D03 Ta3W, Ta self-interstitial (Ta_i) by r²SCAN (remark: with the framework broken) => binding energy of a single interstitial Ta atom -6.93 eV